DFT results

Within r²SCAN ΔSCF on r²SCAN+rVV10 geometries, a surface Al atom (bonded to 6 O; 1.6 Å below the adsorbate-free surface's top heavy atom) beside reacted HF (split into F (on Al) and H (on O)) on hydroxylated α-Al2O3(1-102) surface with 4.1 terminal and 4.1 bridging OH groups per nm² (surface coverage 0.82 nm⁻²) (remark: its lab check passed, but had no case like this; other products may be lower) is found to have a core-level Al 2p3/2 binding-energy shift (relative to the substrate's own line) of 0.24 eV, an initial-state part of the Al 2p3/2 shift (relative to the substrate's own line) of -0.03 eV and a final-state (screening) part of the Al 2p3/2 shift (relative to the substrate's own line) of 0.27 eV.